Simulation summary

We ran scalar-relativistic PBE0 on a neutral C atom interacting with a neutral Fe atom in vacuum (lowest electronic state found, relative to the separate atoms) (remark: not checked against measurements) and found that its interaction potential at an internuclear distance of 0.1 Å is 11115.8 eV, its interaction potential at an internuclear distance of 0.125 Å is 7751.0 eV, its interaction potential at an internuclear distance of 0.15 Å is 5651.4 eV, its interaction potential at an internuclear distance of 0.2 Å is 3239.2 eV, its interaction potential at an internuclear distance of 0.25 Å is 1992.8 eV and its interaction potential at an internuclear distance of 0.3 Å is 1302.9 eV.

When a neutral Kr atom interacting with a neutral Sn atom in vacuum (lowest electronic state found, relative to the separate atoms) is calculated with scalar-relativistic LDA (remark: not checked against measurements), the interaction potential at an internuclear distance of 0.3 Å is 10638.1 eV, the interaction potential at an internuclear distance of 0.35 Å is 7248.9 eV, the interaction potential at an internuclear distance of 0.4 Å is 5098.5 eV, the interaction potential at an internuclear distance of 0.45 Å is 3592.4 eV, the interaction potential at an internuclear distance of 0.5 Å is 2610.9 eV and the interaction potential at an internuclear distance of 0.6 Å is 1491.7 eV.

We ran scalar-relativistic CCSD(T) on a neutral C atom interacting with a neutral Co atom in vacuum (lowest electronic state found, relative to the separate atoms) (remark: not checked against measurements) and found that its interaction potential at an internuclear distance of 0.8 Å is 48.08 eV, its interaction potential at an internuclear distance of 0.9 Å is 25.01 eV, its interaction potential at an internuclear distance of 1 Å is 12.29 eV, its interaction potential at an internuclear distance of 1.1 Å is 4.954 eV, its interaction potential at an internuclear distance of 1.2 Å is 0.666 eV and its interaction potential at an internuclear distance of 1.3 Å is -1.730 eV.

When an isolated pair of neutral Te and Pt atoms (lowest electronic state found, relative to the separate atoms) is calculated with scalar-relativistic PBE0 (remark: not checked against measurements), the interaction potential at an internuclear distance of 0.9 Å is 515.0 eV, the interaction potential at an internuclear distance of 1 Å is 325.7 eV and the interaction potential at an internuclear distance of 1.1 Å is 208.7 eV.

When an isolated pair of neutral Rb and Ir atoms (lowest electronic state found, relative to the separate atoms) is calculated with scalar-relativistic r2SCAN (remark: not checked against measurements; lacks spin-orbit coupling, which matters here), the interaction potential at an internuclear distance of 1.1 Å is 142.0 eV, the interaction potential at an internuclear distance of 1.2 Å is 88.98 eV, the interaction potential at an internuclear distance of 1.3 Å is 55.79 eV, the interaction potential at an internuclear distance of 1.4 Å is 34.67 eV, the interaction potential at an internuclear distance of 1.5 Å is 21.14 eV and the interaction potential at an internuclear distance of 1.6 Å is 12.51 eV.

We ran scalar-relativistic CCSD(T) on an isolated pair of neutral Sr and Tl atoms (lowest electronic state found, relative to the separate atoms) (remark: not checked against measurements; lacks spin-orbit coupling, which matters here) and found that its interaction potential at an internuclear distance of 1.8 Å is 14.80 eV, its interaction potential at an internuclear distance of 2 Å is 7.714 eV, its interaction potential at an internuclear distance of 2.2 Å is 3.969 eV, its interaction potential at an internuclear distance of 2.4 Å is 1.985 eV, its interaction potential at an internuclear distance of 2.6 Å is 0.980 eV and its interaction potential at an internuclear distance of 2.8 Å is 0.346 eV.

When a neutral Ga atom interacting with a neutral Ir atom in vacuum (lowest electronic state found, relative to the separate atoms) is calculated with scalar-relativistic Hartree-Fock (remark: not checked against measurements; lacks spin-orbit coupling, which matters here), the interaction potential at an internuclear distance of 1 Å is 181.1 eV, the interaction potential at an internuclear distance of 1.1 Å is 115.0 eV, the interaction potential at an internuclear distance of 1.2 Å is 73.93 eV, the interaction potential at an internuclear distance of 1.3 Å is 47.22 eV, the interaction potential at an internuclear distance of 1.4 Å is 30.24 eV and the interaction potential at an internuclear distance of 1.5 Å is 19.13 eV.

We ran scalar-relativistic Hartree-Fock on a neutral S atom interacting with a neutral Se atom in vacuum (lowest electronic state found, relative to the separate atoms) (remark: not checked against measurements) and found that its interaction potential at an internuclear distance of 1.1 Å is 65.32 eV, its interaction potential at an internuclear distance of 1.2 Å is 41.69 eV, its interaction potential at an internuclear distance of 1.3 Å is 25.53 eV, its interaction potential at an internuclear distance of 1.4 Å is 14.75 eV, its interaction potential at an internuclear distance of 1.5 Å is 7.752 eV and its interaction potential at an internuclear distance of 1.6 Å is 3.338 eV.

When an isolated pair of neutral Al and Rh atoms (lowest electronic state found, relative to the separate atoms) is calculated with scalar-relativistic MP2 (remark: not checked against measurements), the interaction potential at an internuclear distance of 0.2 Å is 10611.5 eV, the interaction potential at an internuclear distance of 0.25 Å is 6502.7 eV, the interaction potential at an internuclear distance of 0.3 Å is 4262.6 eV, the interaction potential at an internuclear distance of 0.35 Å is 2961.3 eV, the interaction potential at an internuclear distance of 0.4 Å is 2123.4 eV and the interaction potential at an internuclear distance of 0.45 Å is 1524.0 eV.

When an isolated pair of neutral Sc and W atoms (lowest electronic state found, relative to the separate atoms) is calculated with scalar-relativistic Hartree-Fock (remark: not checked against measurements), the interaction potential at an internuclear distance of 0.7 Å is 640.1 eV, the interaction potential at an internuclear distance of 0.8 Å is 377.5 eV and the interaction potential at an internuclear distance of 0.9 Å is 228.5 eV.

When a neutral As atom interacting with a neutral W atom in vacuum (lowest electronic state found, relative to the separate atoms) is calculated with scalar-relativistic r2SCAN (remark: not checked against measurements; lacks spin-orbit coupling, which matters here), the interaction potential at an internuclear distance of 1 Å is 186.5 eV, the interaction potential at an internuclear distance of 1.1 Å is 118.5 eV, the interaction potential at an internuclear distance of 1.2 Å is 75.91 eV, the interaction potential at an internuclear distance of 1.3 Å is 48.60 eV, the interaction potential at an internuclear distance of 1.4 Å is 30.35 eV and the interaction potential at an internuclear distance of 1.5 Å is 17.88 eV.

When an isolated pair of neutral C and Mg atoms (lowest electronic state found, relative to the separate atoms) is calculated with scalar-relativistic PBE0 (remark: not checked against measurements), the interaction potential at an internuclear distance of 0.7 Å is 76.50 eV, the interaction potential at an internuclear distance of 0.8 Å is 49.65 eV, the interaction potential at an internuclear distance of 0.9 Å is 33.78 eV, the interaction potential at an internuclear distance of 1 Å is 23.73 eV, the interaction potential at an internuclear distance of 1.1 Å is 16.74 eV and the interaction potential at an internuclear distance of 1.2 Å is 11.42 eV.

We ran scalar-relativistic PBE0 on a neutral Tc atom interacting with a neutral W atom in vacuum (lowest electronic state found, relative to the separate atoms) (remark: not checked against measurements) and found that its interaction potential at an internuclear distance of 0.35 Å is 10599.3 eV, its interaction potential at an internuclear distance of 0.4 Å is 7254.1 eV, its interaction potential at an internuclear distance of 0.45 Å is 5058.5 eV, its interaction potential at an internuclear distance of 0.5 Å is 3555.7 eV, its interaction potential at an internuclear distance of 0.6 Å is 1885.4 eV and its interaction potential at an internuclear distance of 0.7 Å is 1073.3 eV.

We ran scalar-relativistic PBE0 on an isolated pair of neutral Sb and Bi atoms (lowest electronic state found, relative to the separate atoms) (remark: not checked against measurements; lacks spin-orbit coupling, which matters here) and found that its interaction potential at an internuclear distance of 2 Å is 2.847 eV, its interaction potential at an internuclear distance of 2.2 Å is -0.906 eV and its interaction potential at an internuclear distance of 2.4 Å is -2.285 eV.

When a neutral Zr atom interacting with a neutral Ba atom in vacuum (lowest electronic state found, relative to the separate atoms) is calculated with scalar-relativistic r2SCAN (remark: not checked against measurements), the interaction potential at an internuclear distance of 0.35 Å is 8507.2 eV, the interaction potential at an internuclear distance of 0.4 Å is 5843.8 eV, the interaction potential at an internuclear distance of 0.45 Å is 4200.6 eV, the interaction potential at an internuclear distance of 0.5 Å is 3120.7 eV, the interaction potential at an internuclear distance of 0.6 Å is 1792.7 eV and the interaction potential at an internuclear distance of 0.7 Å is 1044.8 eV.

When a neutral Ar atom interacting with a neutral Hg atom in vacuum (lowest electronic state found, relative to the separate atoms) is calculated with scalar-relativistic ωB97M-V (remark: not checked against measurements), the interaction potential at an internuclear distance of 3.5 Å is 0.007 eV.

When an isolated pair of neutral Sc and Tl atoms (lowest electronic state found, relative to the separate atoms) is calculated with scalar-relativistic PBE0 (remark: not checked against measurements), the interaction potential at an internuclear distance of 0.7 Å is 745.7 eV, the interaction potential at an internuclear distance of 0.8 Å is 447.3 eV and the interaction potential at an internuclear distance of 0.9 Å is 280.1 eV.

We ran scalar-relativistic CCSD(T) on an isolated pair of neutral Be and Ag atoms (lowest electronic state found, relative to the separate atoms) (remark: not checked against measurements) and found that its interaction potential at an internuclear distance of 0.9 Å is 54.06 eV, its interaction potential at an internuclear distance of 1 Å is 33.15 eV, its interaction potential at an internuclear distance of 1.1 Å is 20.66 eV, its interaction potential at an internuclear distance of 1.2 Å is 12.98 eV, its interaction potential at an internuclear distance of 1.3 Å is 8.091 eV and its interaction potential at an internuclear distance of 1.4 Å is 4.892 eV.

We ran scalar-relativistic ωB97M-V on a neutral H atom interacting with a neutral Xe atom in vacuum (lowest electronic state found, relative to the separate atoms) (remark: not checked against measurements) and found that its interaction potential at an internuclear distance of 0.05 Å is 10035.9 eV, its interaction potential at an internuclear distance of 0.07 Å is 6263.3 eV, its interaction potential at an internuclear distance of 0.1 Å is 3635.5 eV, its interaction potential at an internuclear distance of 0.125 Å is 2520.1 eV, its interaction potential at an internuclear distance of 0.15 Å is 1847.3 eV and its interaction potential at an internuclear distance of 0.2 Å is 1109.9 eV.

When an isolated pair of neutral Zn and Se atoms (lowest electronic state found, relative to the separate atoms) is calculated with scalar-relativistic MP2 (remark: not checked against measurements), the interaction potential at an internuclear distance of 0.35 Å is 4509.6 eV, the interaction potential at an internuclear distance of 0.4 Å is 3099.4 eV, the interaction potential at an internuclear distance of 0.45 Å is 2223.8 eV, the interaction potential at an internuclear distance of 0.5 Å is 1625.6 eV, the interaction potential at an internuclear distance of 0.6 Å is 903.3 eV and the interaction potential at an internuclear distance of 0.7 Å is 531.5 eV.

We ran scalar-relativistic Hartree-Fock on a neutral P atom interacting with a neutral Te atom in vacuum (lowest electronic state found, relative to the separate atoms) (remark: not checked against measurements) and found that its interaction potential at an internuclear distance of 2 Å is 0.299 eV and its interaction potential at an internuclear distance of 2.2 Å is -0.758 eV.

We ran scalar-relativistic LDA on a neutral Na atom interacting with a neutral Cr atom in vacuum (lowest electronic state found, relative to the separate atoms) (remark: not checked against measurements) and found that its interaction potential at an internuclear distance of 0.45 Å is 764.7 eV, its interaction potential at an internuclear distance of 0.5 Å is 551.9 eV, its interaction potential at an internuclear distance of 0.6 Å is 309.7 eV, its interaction potential at an internuclear distance of 0.7 Å is 190.8 eV, its interaction potential at an internuclear distance of 0.8 Å is 125.6 eV and its interaction potential at an internuclear distance of 0.9 Å is 83.86 eV.

When a neutral Rh atom interacting with a neutral Te atom in vacuum (lowest electronic state found, relative to the separate atoms) is calculated with scalar-relativistic PBE0 (remark: not checked against measurements), the interaction potential at an internuclear distance of 1.4 Å is 43.61 eV, the interaction potential at an internuclear distance of 1.5 Å is 26.88 eV, the interaction potential at an internuclear distance of 1.6 Å is 15.88 eV, the interaction potential at an internuclear distance of 1.8 Å is 4.192 eV, the interaction potential at an internuclear distance of 2 Å is -0.635 eV and the interaction potential at an internuclear distance of 2.2 Å is -2.387 eV.

When a neutral Si atom interacting with a neutral Lu atom in vacuum (lowest electronic state found, relative to the separate atoms) is calculated with scalar-relativistic r2SCAN (remark: not checked against measurements), the interaction potential at an internuclear distance of 1.2 Å is 47.57 eV, the interaction potential at an internuclear distance of 1.3 Å is 30.41 eV, the interaction potential at an internuclear distance of 1.4 Å is 19.44 eV, the interaction potential at an internuclear distance of 1.5 Å is 12.31 eV, the interaction potential at an internuclear distance of 1.6 Å is 7.577 eV and the interaction potential at an internuclear distance of 1.8 Å is 2.122 eV.